Calculated properties

triclinic NaGdCl4 (space group P-1, no. 2) / r²SCAN+rVV10 / electrons per atom (filled shells, Gd 5d): 1.6 / electrons per atom (filled shells, Gd 4f): 7.1 / band centre from the valence band top (filled shells, Gd 4f): -3.22 eV / electrons per atom (filled shells, Cl 3p): 5.5 / band centre from the valence band top (filled shells, Cl 3p): -1.31 eV
BaAu2As2 (space group C2/m) / DFT (r2SCAN) / electrons per atom (filled shells, Ba 5p): 6.0 / band centre from the Fermi level (filled shells, Ba 5p): -13.68 eV / electrons per atom (filled shells, Au 5d): 9.6 / band centre from the Fermi level (filled shells, Au 5d): -4.58 eV / electrons per atom (filled shells, As 4s): 1.8 / band centre from the Fermi level (filled shells, As 4s): -10.85 eV